{"formula": "gaseous SiHClBr2⁺", "case": "doublet, cation of: dibromochlorosilane", "xc": "ωB97X-D3(BJ)", "Cl-Si-H angle [degrees]": 117}